SrFe2OSe2 (space group #59) was studied in r2SCAN meta-GGA, where its formation energy per atom equals -1.38 eV/atom.

Within r2SCAN meta-GGA, MnAlSi (space group P4/mmm) (no spin) is found to have a formation energy per atom of -0.22 eV/atom.

Within r2SCAN meta-GGA, Pt5TlAs (space group #123) is found to have a formation energy per atom of -0.18 eV/atom.

Within r²SCAN+U, CoMn2F6 (space group #58) is found to have a formation energy per atom of -2.75 eV/atom.

Within r²SCAN+rVV10, LiF·2H2O (space group #84) is found to have a formation energy per atom of -1.57 eV/atom.

CuMg3O4 (space group I4/mcm) was studied in r2SCAN meta-GGA, where its formation energy per atom equals -2.40 eV/atom.

Within r2SCAN meta-GGA, Ti5NbAl3 (space group P63/mmc) is found to have a formation energy per atom of -0.35 eV/atom.

Within r2SCAN meta-GGA, TcO(SO4) (space group #15) is found to have a formation energy per atom of -1.42 eV/atom.

Pd2Tl (space group #194) was studied in r2SCAN meta-GGA, where its formation energy per atom equals -0.22 eV/atom.

Within DFT (PBE), Li2Mn5F12 (space group #12) is found to have a formation energy per atom of -2.41 eV/atom.

Na5Fe3O8 (space group #2) was studied in r²SCAN+U, where its formation energy per atom equals -1.66 eV/atom.

Within DFT (PBE), BeB2C2 (space group #59) is found to have a formation energy per atom of -0.10 eV/atom.

MgZnMn3Ti3O12 (space group #146) was studied in r2SCAN meta-GGA, where its formation energy per atom equals -2.65 eV/atom.

Within r²SCAN+rVV10, LiIrTe2 (space group #164) is found to have a formation energy per atom of -0.58 eV/atom.

Ta2Os4IrSiB2 (space group P4/mbm) was studied in DFT (PBE), where its formation energy per atom equals -0.49 eV/atom.

Within DFT (PBE), Na2CoO3 (space group Cmc21) is found to have a formation energy per atom of -1.26 eV/atom.